loss of one H atom from adsorbed C$_{2}$H$_{4}$ to the Mo(111) surface, leaving CH$_{2}$CH* and H* by RPBE//rev-vdW-DF2 (remark: not checked against measurements) -> surface reaction energy ΔE, each adsorbate in its own cell -0.07 eV
beta-gallium oxide, Na hopping between interstitial positions, path: the lowest for long-range travel along one line, charge +1 by PBEsol (remark: not checked against measurements) -> lowest eigenvalue of the saddle-point elastic dipole tensor relative to the orientation-averaged ground state (positive for lattice expansion) -4.8 eV, second-largest eigenvalue of the migration dipole tensor P$_{sad}$ − ⟨P$_{gs}$⟩, ground state averaged over its orientations, positive sign for dilation 1.1 eV, largest principal value of the saddle-point elastic dipole tensor relative to the orientationally averaged ground-state dipole tensor (positive for lattice expansion) 6.2 eV
tetragonal P42/nmc HfO$_{2}$ with Al substituting 6.25% of the cation sites and charge-compensating vacancies on 1.56% of the O sites, film constrained in plane to the (001) net of the polar phase, biaxially strained by 0%, own lowest-energy orientation, alloy modeled by one Hf$_{30}$Al$_{2}$O$_{63}$ SQS by r²SCAN (remark: the same calculation in r2SCAN+rVV10 missed its lab check; the tetragonal cell is distorted, and is tetragonal only on average) -> energy referenced to the polar Pca21 film 24.3 meV per formula unit
slab model of the monoclinic HfO$_{2}$ (110) surface (P21/c, free-standing, 8 cation layers), NH$_{3}$ uptake: 3 per 38 Å² per face by r2SCAN+rVV10 (remark: not checked against measurements) -> cation interlayer distance d_1,2, counted from the surface and averaged over the two sides of the slab 1.431 Å, cation interlayer distance d_2,3, counted from the surface and averaged over the two sides of the slab 2.140 Å, cation interlayer distance d_3,4, counted from the surface and averaged over the two sides of the slab 1.485 Å, cation interlayer distance d_4,5, counted from the surface and averaged over the two sides of the slab 2.117 Å